Q: What does r2SCAN on r2SCAN+rVV10 geometries give for a C atom (bonded to 3 H and O) of intact adsorbed SiMe3(OMe) on clean Si(100)-p(2×2) surface with asymmetric dimers (adsorbed at a surface density of 0.85 × 10¹⁴ per cm²) (remark: at best metastable, as a reacted form is lower; less sure, as electrons probably drifted into a level that the hole pulls down)?
A: The Bader charge of C (with the core hole, counting its charge) is -0.67 e and the adsorbate's gain of Bader electrons with the core hole (which overstates the charge transfer) is 0.24.

Task: estimate the r2SCAN+rVV10 result for a free-standing (111) film of 5 cation layers cut from polar orthorhombic (Pca21) ZrO2 (polar axis c, with 1 × (O added as a peroxide) on each face per 46 Å² cell) (remark: not checked against measurements; it may have no barrier to the lower form; only metastable).
Answer: mean bond length of peroxide O bound to 2 cations (at the polarization's negative face) 2.23 Å and mean Bader charge of peroxide O bound to 2 cations (at the polarization's negative face) -0.69 e

Task: estimate the RPBE ΔSCF on r2SCAN+rVV10 geometries result for a Mo atom (in Cl3MoO; bonded to O and 3 Cl, and to 3 Al of the surface) of the adsorbed product of the step MoOCl4 → MoOCl3* + Cl* on clean (111) surface of aluminum (adsorbed at a surface density of 0.91 × 10¹⁴ per cm²) (remark: not checked against measurements; the product may have lower forms; less sure for a transition metal in a compound).
Answer: core-level Mo 3d5/2 binding-energy shift (relative to Mo bonded to O and 4 Cl in gaseous MoOCl4, after adding the adsorbate-free surface's work function) -6.92 eV

Task: estimate the r2SCAN+rVV10 result for rutile-phase TiO2 with 1 substitutional Si on the Ti sublattice per 8-formula-unit supercell ((001) film, -2% biaxial strain, space group C2/m, ideal rutile axes with a ≤ b) (remark: this method missed its lab check; r2SCAN+rVV10 missed a lab check of how strain shifts anatase's soft mode; undoped rutile TiO2 comes out much too soft).
Answer: soft-mode frequency along a 150 cm-1, soft-mode frequency along b 150 cm-1, soft-mode frequency along c 127 cm-1, soft-mode share of the ionic permittivity along a 0.33, soft-mode share of the ionic permittivity along b 0.33 and soft-mode share of the ionic permittivity along c 0.16

Q: What does r²SCAN give for orthorhombic PdIrB [No. 43] (r²SCAN geometry, c < a < b setting)?
A: The ballistic conductance per area (across the (001) plane) is 0.498 ×10¹⁵ S/m², the ballistic conductance per area (across the (100) plane) is 0.486 ×10¹⁵ S/m², the ballistic conductance per area (across the (010) plane) is 0.331 ×10¹⁵ S/m², the ballistic conductance per area (across the (110) plane) is 0.443 ×10¹⁵ S/m², the ballistic conductance per area (across the (101) plane) is 0.486 ×10¹⁵ S/m² and the ballistic conductance per area (across the (011) plane) is 0.462 ×10¹⁵ S/m².

Task: estimate the r²SCAN result for Si substituting for Ni at the coincidence interface of NiAl(110) with bcc Ta(110) (solute coverage 1 atom per 0.70 nm², 2:3 coincidence cell, 0° rotation, Ta strained 0.1% and 0.1%) (remark: this method missed its lab check; an idealized interface, with no sites tried inside the Ta; a lower, rearranged form isn't counted; the conductor would break within itself first).
Answer: Rice-Wang change in the work of separation per solute atom (negative if embrittling) (solute on the Ta fracture surface) -0.55 eV and change in the work of separation per area (solute on the Ta fracture surface) -0.13 J/m²

Q: What does a collision-limit estimate on ωB97M-V//PBE0-D3(BJ) give for the gas-phase reaction GaH2(hmds) → GaH2 + hmds (hmds: bis(trimethylsilyl)amido) (remark: not checked against measurements)?
A: The log10 of an upper bound on the high-pressure rate constant in s⁻¹ (200 °C) is -25.1, the log10 of an upper bound on the high-pressure rate constant in s⁻¹ (300 °C) is -17.4 and the log10 of an upper bound on the high-pressure rate constant in s⁻¹ (400 °C) is -12.0.

Task: estimate the B2GP-PLYP-D3(BJ)//ωB97X-D3(BJ) result for gaseous TaMe4 (name: tetramethyltantalum) (remark: not checked against measurements; a structure keeps a stray imaginary mode).
Answer: vertical ionization energy 6.00 eV, adiabatic ionization energy 5.60 eV, vertical electron affinity -0.06 eV and adiabatic electron affinity 0.10 eV

Q: What does HSE06 give for a single H2O inserted as an intact molecule or an OH pair into an a-InGaZnO4 model cooled at 270 K/ps (at a site beside a void where it rests at charge 0 as two hydroxyls, with O bonded to Ga at 1.97 Å, In at 2.31 Å, In at 2.33 Å, and O bonded to Ga at 1.94 Å, In at 2.22 Å, Fermi level at the conduction band minimum, against water vapour) (remark: a learned potential made the glass; not checked against measurements, and a related check on crystals missed; without dispersion; one site in one model)?
A: The formation energy (charge 0) is -1.00 eV.

Q: What does DD-RSH-CAM give for Sb on Te's site in 2H-MoTe2 [P63/mmc]?
A: The distance from the Sb atom to its nearest neighbour, Mo (charge 0) is 2.72 Å and the displacement of the Sb atom from the lattice site (charge 0) is 0.07 Å.

Q: What does ωB97M-V//PBE0-D3(BJ) give for the gas-phase reaction Fe(hfac)3 + H2O → Fe(OH)(hfac)2 + Hhfac (hfac: hexafluoroacetylacetonato) (remark: not checked against measurements; a ground state's spin is unsure)?
A: The reaction enthalpy at 298 K is 76.1 kJ/mol, the Gibbs energy of reaction at 298 K and 1 bar is 56 kJ/mol, the Gibbs energy of reaction at 500 K and 1 bar is 39 kJ/mol and the Gibbs energy of reaction at 700 K and 1 bar is 23 kJ/mol.

Task: estimate the scalar-relativistic LDA result for an isolated pair of neutral Li and Nb atoms (lowest electronic state found, relative to the separate atoms) (remark: not checked against measurements).
Answer: interaction energy (0.8 Å apart) 65.22 eV, interaction energy (0.9 Å apart) 41.20 eV, interaction energy (1 Å apart) 25.87 eV, interaction energy (1.1 Å apart) 16.13 eV, interaction energy (1.2 Å apart) 10.05 eV and interaction energy (1.3 Å apart) 6.338 eV

Q: What does harmonic transition-state theory on rev-vdW-DF2 give for the reaction Ru(EtCp)* + O* → Ru* + cyclo[C(CH2CH3)CHCH(O)CHCH]* on Ru(10-11) (remark: this method missed its lab check on barriers; the path may rise further; only an estimate, as no saddle converged)?
A: The log10 of the forward rate constant in s⁻¹ (200 °C, per site at unit coverages) is -9.5, the log10 of the forward rate constant in s⁻¹ (300 °C, per site at unit coverages) is -5.9, the log10 of the forward rate constant in s⁻¹ (400 °C, per site at unit coverages) is -3.3 and the log10 of the backward rate constant in s⁻¹ (300 °C, per site at unit coverages) is 4.6.

Task: estimate the ωB97X-D3(BJ) result for gaseous TeS (name: tellurium monosulfide).
Answer: zero-point energy 0.033 eV and harmonic wavenumber 530 cm-1

Q: What does r²SCAN give for an extra Al atom in amorphous TaN (relaxed from the largest voids, mean over sites) (remark: a learned potential made the glass)?
A: The Bader charge of Al (at rest) is 2.10 e, the Bader volume of Al (at rest) is 5.7 Å³, the magnetic moment of Al (at rest) is 0.0 μB and the distance from Al to its nearest atom (at rest) is 1.89 Å.

Q: What does harmonic transition-state theory on rev-vdW-DF2 give for SiI2CH3(ads) → CH3(ads) + SiI2(ads) on Cu(111) (remark: this method missed its lab check on barriers; the barrier may be too low, as DFT didn't follow the whole path)?
A: The log10 of the forward rate constant in s⁻¹ (200 °C) is -1.8, the log10 of the forward rate constant in s⁻¹ (300 °C) is 0.7, the log10 of the forward rate constant in s⁻¹ (400 °C) is 2.5 and the log10 of the backward rate constant in s⁻¹ (300 °C, per site at unit coverages) is 1.8.

Q: What does PBEsol on rescaled r2SCAN geometries give for a free-standing 1.13 nm thick (110) film of CoSi2 [Fm-3m] (6 atomic layers, with 5 O atoms/nm² adsorbed in an ordered layer on the top face) (remark: not checked against measurements)?
A: The adsorption energy per O atom (against ½ O2, negative if bound, without zero-point energy) is -3.63 eV.

Task: estimate the LDA on r2SCAN+rVV10 geometries result for the 180° domain wall on (010) in polar orthorhombic (Pca21) Hf0.75Zr0.25O2 (with the tetragonal pattern kept and the polar layers in register, cations ordered with one Zr in each 12-atom cell) (remark: not checked against measurements).
Answer: wall energy 420 mJ/m² and barrier for the whole wall to move one step (with oxygen staying in its cation tetrahedron) 46.2 mJ/m²

Task: estimate the HSE06-D3//r2SCAN+rVV10 result for GaCl3 on the bare p(2×2)-reconstructed Ge(100) surface with buckled dimers (molecularly adsorbed at 0.78 per nm²) (remark: the same calculation in r2SCAN+rVV10 missed its lab check; counts from the monomer, though the vapour can be largely dimers).
Answer: adsorption energy (negative if bound) -2.34 eV

Q: What does scalar-relativistic Hartree-Fock give for an isolated I⁰–Bi⁰ atom pair (zero of energy at infinitely separated atoms, lowest electronic state obtained) (remark: not checked against measurements; lacks spin-orbit coupling, which matters here)?
A: The interaction energy (1.2 Å apart) is 173.5 eV, the interaction energy (1.3 Å apart) is 117.4 eV, the interaction energy (1.4 Å apart) is 80.64 eV, the interaction energy (1.5 Å apart) is 55.91 eV, the interaction energy (1.6 Å apart) is 38.83 eV and the interaction energy (1.8 Å apart) is 18.29 eV.

Task: estimate the transition-state theory with Eckart tunneling on r2SCAN-D4//ωB97X-D3(BJ) result for the gas-phase formation of Cu(C2H5) and Al(C2H5)2Cl from CuCl and Al(C2H5)3 via ligand exchange (remark: not checked against measurements; in ωB97M-V at 300 °C it's limited by collisions, so only an upper bound; overstated, as the saddle lies below the reactants; the pair may be trapped as a complex).
Answer: log10 of the rate constant in cm³ molecule⁻¹ s⁻¹ (100 °C, high-pressure limit) -9.5, log10 of the rate constant in cm³ molecule⁻¹ s⁻¹ (200 °C, high-pressure limit) -9.5, log10 of the rate constant in cm³ molecule⁻¹ s⁻¹ (300 °C, high-pressure limit) -9.4 and log10 of the rate constant in cm³ molecule⁻¹ s⁻¹ (400 °C, high-pressure limit) -9.4

Q: What does ωB97M(2)//PBE0-D3(BJ) give for the gas-phase reaction Al(iPr-amd)(CH3)2 → Al(CH3CH(CH3)NC(CH2)NCH(CH3)CH3)(CH3) + CH4 (iPr-amd: N,N'-diisopropylacetamidinate) (remark: the same calculation in ωB97M-V missed its lab check on main-group barriers)?
A: The activation enthalpy at 298 K (one step) is 257.5 kJ/mol.

Q: What does HSE06 on r2SCAN geometries give for an In atom (bonded to 5 O; 3.14 Å from the defect) at an O vacancy holding one H (charge +1; as H on metal; the missing O was bonded to 2 In and 1 Ga; nearest metals In at 1.9 Å, In at 2.1 Å, Ga at 2.6 Å, Ga at 3.1 Å and Ga at 3.3 Å) in amorphous InGaO_x (In/Ga = 2/1) (remark: such values missed their lab check, which had only other elements; a learned potential made the glass)?
A: The quadrupole coupling C_Q of ¹¹⁵In is 326 MHz.

Task: estimate the PBEsol ΔSCF on HSE06 geometries result for a Si atom (bonded to 2 O at 1.62 to 1.65 Å, 1 Si at 2.37 Å and 1 Ge at 2.46 Å; 1.0 Å into the Si0.25Ge0.75 from the interface) in a stack of SiO2 on strain-relaxed Si0.25Ge0.75(001) (remark: atoms' shifts narrowly missed their lab check; one small model of the interface; the alloy is an ordered stand-in; the frozen core made Si's shifts 12% too large in test molecules).
Answer: core-level Si 2p binding-energy shift (relative to the mean line inside the Si0.25Ge0.75) 1.70 eV, initial-state part of the Si 2p shift (relative to the mean line inside the Si0.25Ge0.75) 1.04 eV and final-state (screening) part of the Si 2p shift (relative to the mean line inside the Si0.25Ge0.75) 0.66 eV